Computed values

Calculations on C12H10Cl2ZnN2O4 (space group P-1) (-1.5% uniaxial strain along [100]) with HSE06+D3 yield a longest distance from O to its first shell of neighbours of 1.235 Å and a mean transverse strain of 0.415 %. With r2SCAN, we obtain for CaIn₂SiO₆ (space group Cc, no. 9) (pressurized to 2 GPa) a longest distance from O to its first shell of neighbours of 2.525 Å and a change in volume of -1.976 %. Calculations on PbTiAs₂O₈ (space group C2/m, no. 12) (+1.5% isotropic strain within the (010) plane) with HSE06 yield a longest distance from O to its first shell of neighbours of 1.884 Å and a strain normal to the (010) plane of -0.749 %. With HSE06, we obtain for LaTaN2O (space group Fmmm) a longest distance from O to its first shell of neighbours of 2.032 Å. With r2SCAN, we obtain for La₂O₃ (space group Pnma, no. 62) (-0.5% isotropic strain within the (100) plane) a longest distance from O to its first shell of neighbours of 2.773 Å and a strain normal to the (100) plane of 0.442 %. Calculations on PtNO₂F₆ (space group Cmmm, no. 65) (pressurized to 6 GPa) with r2SCAN+D3(BJ) yield a longest distance from O to its first shell of neighbours of 1.129 Å and a change in volume of -12.34 %. With r2SCAN, we obtain for inverse perovskite Sr₃GeO (space group Pnma, no. 62) a longest distance from O to its first shell of neighbours of 2.568 Å. Calculations on C₆H₁₄F₂N₂O₁₀Sn₂ (space group P-1, no. 2) with r2SCAN+rVV10 yield a longest distance from O to its first shell of neighbours of 1.275 Å. With HSE06, we obtain for InNbP2O8 (space group C2/m) (at 3 GPa) a longest distance from O to its first shell of neighbours of 1.550 Å and a change in volume of -10.45 %. With rVV10, we obtain for C₁₈H₁₀F₃NO₆S₄ (space group P-1, no. 2) (pressurized to 2 GPa) a longest distance from O to its first shell of neighbours of 1.465 Å and a change in volume of -9.561 %. Calculations on K₂ZrTiO₆ (space group Cm, no. 8) (uniaxial strain ∥ [100]: +0.8%) with HSE06 yield a longest distance from O to its first shell of neighbours of 2.131 Å and a mean transverse strain of -0.215 %. With r2SCAN, we obtain for Ca₃Cu₂O₅ (space group Immm, no. 71) (+0.5% isotropic strain within the (010) plane) a longest distance from O to its first shell of neighbours of 1.951 Å and a strain normal to the (010) plane of -0.292 %. With r2SCAN, we obtain for monoclinic SrAl₂O₄ (-1.5% isotropic strain within the (010) plane) a longest distance from O to its first shell of neighbours of 1.768 Å and a strain normal to the (010) plane of 1.218 %. With r2SCAN+D3(BJ), we obtain for beta-V₂O₅ (uniaxial strain ∥ [010]: +2%) a longest distance from O to its first shell of neighbours of 1.897 Å and a mean transverse strain of -0.943 %. With r2SCAN, we obtain for LiMgFeO3 (space group Imm2) (-0.75% uniaxial strain along [001]) a longest distance from O to its first shell of neighbours of 2.201 Å and a mean transverse strain of 0.108 %. With r2SCAN, we obtain for Sr₃LaRuZnO₈ (space group Amm2, no. 38) (-1.6% isotropic strain within the (100) plane) a longest distance from O to its first shell of neighbours of 2.351 Å and a strain normal to the (100) plane of 1.483 %. With r2SCAN, we obtain for Na₅NpO₆ (space group C2/m, no. 12) (+1.5% isotropic strain within the (100) plane) a longest distance from O to its first shell of neighbours of 2.049 Å and a strain normal to the (100) plane of -0.739 %. Calculations on Sr₂GeO₄ (space group Fddd, no. 70) (uniaxial strain ∥ [100]: +0.8%) with r2SCAN yield a longest distance from O to its first shell of neighbours of 1.772 Å and a mean transverse strain of -0.214 %. With HSE06+D3, we obtain for C₇H₈O₂Te (space group P-1, no. 2) a longest distance from O to its first shell of neighbours of 1.422 Å. Calculations on SrCu2O3 (space group Pmmn) (+0.8% biaxial strain in the (010) plane) with PBEsol yield a longest distance from O to its first shell of neighbours of 1.977 Å and a strain normal to the (010) plane of -0.490 %. Calculations on MgV₂O₂F₈ (space group C2/m, no. 12) (-1% isotropic strain within the (001) plane) with HSE06+D3 yield a longest distance from O to its first shell of neighbours of 1.544 Å and a strain normal to the (001) plane of 0.930 %. Calculations on Na2SeO4 (space group Cmcm) (+1.5% uniaxial strain along [010]) with r2SCAN yield a longest distance from O to its first shell of neighbours of 1.664 Å and a mean transverse strain of -0.311 %. Calculations on chlorothiazide form I (C₇H₆ClN₃O₄S₂) (+0.5% isotropic strain within the (001) plane) with HSE06+D3 yield a longest distance from O to its first shell of neighbours of 1.427 Å. Calculations on C7H9NO2S (space group P1) (at 2 GPa) with HSE06+D3 yield a longest distance from O to its first shell of neighbours of 1.430 Å and a change in volume of -10.66 %.